r2SCAN ΔSCF on r2SCAN+rVV10 geometries predicts that a surface Y atom (bonded to 5 O, and to O of the adsorbate; 1.0 Å below the adsorbate-free surface's top heavy atom; one of 3 alike) beside reacted acetic acid (split into C2H3O2 (on Y) and H (on O)) on bare (111) surface of cubic bixbyite Y$_{2}$O$_{3}$ (adsorption density 0.52 nm⁻²) (remark: its lab check passed, but had no case like this; other products may be lower; less sure for a transition metal in a compound) has a ΔBE(Y 3d5/2) vs. the substrate peak of 0.28 eV, an Y 3d5/2 BE shift from the substrate line (initial-state part only) of 0.18 eV and a final-state relaxation term in BE(Y 3d5/2) − BE(substrate Y 3d5/2) of 0.10 eV.